Formula; Theory; Heat of formation [eV per atom]
L21 Ru₂TiSi; DFT (PBE); -0.9